DFT results

Q: What does Boltzmann transport in two models of scattering (r2SCAN's bands fitted to HSE06's, with spin-orbit coupling) give for ordered PbSe0.5S0.5 in R-3m (temperature: 900, bands: hse06, doping: 19)?
A: The two-signed Seebeck coefficient at 900 K is -3 μV K⁻¹.

Q: What does Boltzmann transport in two models of scattering (r2SCAN's bands fitted to HSE06's, with spin-orbit coupling) give for germanium telluride (GeTe) in Pnma (temperature: 900, bands: hse06, doping: 20)?
A: The two-signed Seebeck coefficient at 900 K is 287 μV K⁻¹.

Q: What does Boltzmann transport in two models of scattering (r2SCAN's bands fitted to HSE06's, with spin-orbit coupling) give for Ca2CdSb2 in Pnma (temperature: 900, bands: hse06, doping: 19)?
A: The two-signed Seebeck coefficient at 900 K is 133 μV K⁻¹.

Task: estimate the Boltzmann transport in two models of scattering (r2SCAN's bands fitted to HSE06's, with spin-orbit coupling) result for Ga4SnSb2Te in I-42m (temperature: 900, bands: hse06, doping: 20).
Answer: two-signed Seebeck coefficient at 900 K -256 μV K⁻¹